Computed values

BiMnIrO6 [No. 102] / r2SCAN+U / electrons per atom (filled shells, Bi 6s) 1.3 / band centre from the Fermi level (filled shells, Bi 6s) -9.50 eV / electrons per atom (filled shells, Bi 6p) 1.1 / band centre from the Fermi level (filled shells, Bi 6p) -5.56 eV / electrons per atom (filled shells, Mn 3d) 4.9 / band centre from the Fermi level (filled shells, Mn 3d) -3.81 eV
CdAl2TeO6 [No. 15] / r²SCAN / electrons per atom (filled shells, Te 5p) 1.8 / band centre from the valence band top (filled shells, Te 5p) -4.65 eV / electrons per atom (filled shells, O 2p) 5.2 / band centre from the valence band top (filled shells, O 2p) -2.76 eV